According to ωB97M-V//r2SCAN+rVV10, AlMe3 adsorbed on hydroxylated monoclinic HfO2(-111), with 2.3 terminal OH and 2.3 bridging OH per nm² (coverage 0.76 per nm², intact) (remark: not checked against measurements; counts from the monomer, though the vapour can be largely dimers) has an Ead (negative values indicate attraction to the surface) of -2.16 eV.
At the r2SCAN+rVV10 level, NH₂ on bare low-quartz SiO₂(0001) with siloxane bridges (coverage 0.70 per nm², intact) (remark: not checked against measurements) shows an Ead (negative values indicate attraction to the surface) of -0.17 eV.
According to r2SCAN+rVV10, BMe3 adsorbed on hydroxylated α-Al2O3(0001), with 15.3 bridging OH per nm² (coverage 0.73 per nm², intact) (remark: not checked against measurements) has an Ead (negative values indicate attraction to the surface) of -0.55 eV.
At the HSE06-D3//r2SCAN+rVV10 level, acetylacetone (enol) adsorbed on Si(100)-(2×1), with one NH2 and one H on each dimer, and every NH2 on the same side of the row (coverage 0.85 per nm², intact) (remark: not checked against measurements; at best metastable, as a reacted form is lower in r2SCAN+rVV10) shows an Ead (negative values indicate attraction to the surface) of -0.58 eV.
According to RPBE-D3//r2SCAN+rVV10, SiMe3(NMe2) adsorbed on bare anatase TiO2(101) (coverage 0.86 per nm², intact) (remark: not checked against measurements) has an Ead (negative values indicate attraction to the surface) of -1.19 eV.
At the RPBE//rev-vdW-DF2 level, CH₃ adsorbed on CH₃-covered Ru(0001) (initial coverage 6.9 per nm²) (1.02 nm² cell) (remark: the same calculation in rev-vdW-DF2 missed its lab check on clean surfaces) shows an adsorption energy, with more negative values meaning stronger binding of -1.30 eV and an adsorption energy relative to that on the clean surface (positive = destabilized) of 0.49 eV.
According to RPBE//rev-vdW-DF2, MoH2Cp2 adsorbed on Mo(110) (remark: the same calculation in rev-vdW-DF2 missed its lab check; some starts fell apart, so it may be short-lived) has an adsorption energy, with more negative values meaning stronger binding of -0.87 eV and a reaction energy of formation from solid molybdenum, gaseous CH₄ and gaseous H₂ of 12.24 eV.
According to HSE06-D3//r2SCAN+rVV10, hexafluoroacetylacetone (enol) adsorbed on hydroxylated monoclinic ZrO2(-111), with 4.5 bridging OH per nm² (coverage 0.75 per nm², intact) (remark: not checked against measurements; at best metastable, as a reacted form is lower in r2SCAN+rVV10; a bond of the surface opens) has an Ead (negative values indicate attraction to the surface) of -1.74 eV.